When ZrSb in P213, No. 198 is calculated with PBEsol+SOC (remark: doubtful: it includes the strain energy of another functional's geometry), the formation energy from the elements is -0.80 eV per atom.